Calculated properties

According to mBEEF, TaWV2Ge2 (space group P4mm) (remark: doubtful: the cell and its end members may not have kept one structure) has an energy of mixing from TaVGe and WVGe in the P4/nmm structure of 4.737 meV/atom.

At the r²SCAN level, TaW3V4Ge4 (space group I4mm) (remark: doubtful: the cell and its end members may not have kept one structure) shows an energy of mixing from TaVGe and WVGe in the P4/nmm structure of 0.018 meV/atom.

At the r²SCAN level, Ta3WV4Ge4 (space group I4mm) (remark: doubtful: the cell and its end members may not have kept one structure) shows an energy of mixing from TaVGe and WVGe in the P4/nmm structure of 0.913 meV/atom.